At the r2SCAN level, substitutional Cu on an Ir site at the metastable IrAl(110)/O-terminated α-quartz SiO2(0001) coincidence interface (optimal segregation site, A = 1.27 nm² per solute, coincidence lattice of 10:6 surface meshes, azimuthal rotation 0°, SiO2 strained by 1.4% and -0.6%) (remark: an idealized interface, with no sites tried inside the SiO2; the partner has distorted; the clean interface may be only metastable; the host has moments that may be an artifact) shows a nearest Ir neighbor distance of the Cu solute of 2.56 Å, a nearest Al neighbor distance of the Cu solute of 2.77 Å, a nearest O neighbor distance of the Cu solute of 3.54 Å, a Bader partial charge of the Cu impurity atom of 0.17 e and a site volume of the Cu solute from Voronoi tessellation of 17.7 Å^3.